Simulation summary

a-SiO₂ functionalized with OH at 4.1 groups/nm², O atom (in a molecule with no bond to the surface; bonded to C; accepting 2 H bonds from O) of intact adsorbed butanal, surface coverage 0.69 nm⁻² | r2SCAN ΔSCF on r2SCAN+rVV10 geometries (remark: its lab check passed, but had no case like this; one small patch, and a learned potential made the glass; the surface is metastable, as it has a lower form; at best metastable, as a reacted form is lower) | O 1s core-level binding energy (CLBE, from the surface's pre-adsorption vacuum level, aligned to one measured peak) 538.66 eV | O 1s BE shift from the substrate signal 0.45 eV | initial-state component of the O 1s binding energy shift with respect to the substrate line 0.52 eV | screening component of the substrate-referenced oxygen 1s binding-energy shift -0.07 eV
hydroxylated α-Al₂O₃(0001) surface with 15.3 bridging OH groups per nm², O atom (in C2H6AlO; bonded to H and Al; accepting an H bond from O) of the adsorbed product of the step O-AlEt2* + H2O → O-AlEt(OH)* + C2H6 (earlier: AlEt3 monomer binds at O-H and loses Et as C2H6), surface coverage 0.73 nm⁻² | r2SCAN ΔSCF on r2SCAN+rVV10 geometries (remark: its lab check passed, but had no case like this; the product may have lower forms) | O 1s core-level binding energy (CLBE, from the surface's pre-adsorption vacuum level, aligned to one measured peak) 535.89 eV | O 1s BE shift from the substrate signal 1.65 eV | initial-state component of the O 1s binding energy shift with respect to the substrate line 0.54 eV | screening component of the substrate-referenced oxygen 1s binding-energy shift 1.11 eV
hydroxylated monoclinic HfO2(-111), with 2.3 terminal OH and 2.3 bridging OH per nm², O atom (in CO2; bonded to C, and to Hf of the surface; one of 2 alike) of reacted CO2 (turned into CHO3 (with OH from the slab, on Hf)), coverage 0.76 per nm² | r2SCAN ΔSCF on r2SCAN+rVV10 geometries (remark: its lab check passed, but had no case like this; other products may be lower) | O 1s core-level binding energy (CLBE, from the surface's pre-adsorption vacuum level, aligned to one measured peak) 537.36 eV | O 1s BE shift from the substrate signal 2.15 eV | initial-state component of the O 1s binding energy shift with respect to the substrate line 0.80 eV | screening component of the substrate-referenced oxygen 1s binding-energy shift 1.35 eV
bare W(110), O atom (bonded to C, and to 2 W of the surface; one of 2 alike) of intact adsorbed Mo(CO)6, coverage 0.88 per nm² | RPBE ΔSCF on r2SCAN+rVV10 geometries (remark: its lab check passed, but had no case like this; at best metastable, as a reacted form is lower) | BE(O 1s) relative to the Fermi edge with single-line experimental calibration 531.41 eV